{"compound": "amorphous SiO2 with 4.1 OH per nm²", "system": "band of the Si-O stretch of OH bonded to Si (mixed with the motion of the slab's own bonds; 3 modes per cell), 1.5 nm² cell", "method": "PBEsol", "remark": "such values missed their lab check in r2SCAN+rVV10; one small patch, and a learned potential made the glass", "intensity-weighted ⟨ν̃_harm⟩ [cm⁻¹]": 914}
{"compound": "otherwise H-covered Si(110)", "system": "band of the bend of SiH bonded to three Si (the higher in wavenumber of 2 such; one mode per cell) at the reacting site after the step Si2H5* → SiH* + SiH4(g) (at two bonded surface atoms (Si-Si2H5 and Si-H)), 1.3 nm² cell", "method": "rev-vdW-DF2", "remark": "the product may have lower forms", "harmonic frequency [cm⁻¹]": 628}